DFT results

At the a tunnelling model on r²SCAN (VASP, relaxed, spin orbit: False) level, sample 3 of the contact of amorphous Ti₀.₅₀Si₀.₅₀ on silicon with Si replaced by In at plane 5, site 1 (4 Si neighbours) shows a log10(contact resistivity in ohm-cm²) of -9.28.

According to a tunnelling model on HSE06 + spin-orbit coupling, As for Si in the film (site 10, with 4 Ti and 4 Si as neighbours) at a contact of amorphous Ti0.50Si0.50 on Si, sample 6 has a log10(contact resistivity in ohm-cm²) of -9.21.

At the a tunnelling model on r²SCAN (VASP, relaxed, force limit: 0.01, k points: 4) level, B for Si in plane 3 (site 4, with 4 Si as neighbours) at a contact of amorphous Ti0.50Si0.50 on Si, sample 14 shows a log10(contact resistivity in ohm-cm²) of -9.14.

According to a tunnelling model on HSE06 + spin-orbit coupling, Ga for Si in plane 1 (site 3, with 4 Ti and 2 Si as neighbours) at a contact of amorphous Ti0.50Si0.50 on Si, sample 6 has a log10(contact resistivity in ohm-cm²) of -8.33.